First-principles data

Formula & Symmetry & System & Functional & Remark & Result \\
\hline
SrAgBi & Pnma & - & MACE-MPA-0 (machine-learned potential) & - & E$_f$ -0.62 eV per atom \\
Mg2Si & Fm-3m & Se substituting for Si, 1 in 16 & PBEsol+D3(BJ) & doubtful: it includes the strain energy of another functional's geometry & substitutional energy -1.15 eV \\